- La2Pt2Zn (Immm): HSE06 density of states within about 0.2 eV of the Fermi level 0.440 states/eV per atom, shear modulus (Hill average) 33.96 GPa, Young's modulus (Hill average) 91.09 GPa, Poisson's ratio (Hill average) 0.341, longitudinal speed of sound in a polycrystal 3.635 km/s, transverse speed of sound in a polycrystal 1.785 km/s
- Pb3SeTe3Zn (Pm, monoclinic): HSE06 mean electron mass 0.28 m_e
- Cr4NbTi (F-43m, cubic): LDA energy of formation -0.1 eV/atom
- Li2Se4SiZn (I-4, tetragonal), cell parameters taken from Li2CdSiSe4: OFR2 theoretical smallest direct gap 2.693 eV